First-principles data

| Formula | Space group | System | Functional | E_vac − E_VBM [eV] |
|---|---|---|---|---|
| MgCd4STe4 | Cm | (010) surface, 9.1 Å film | GGA-PBE | 5.53 |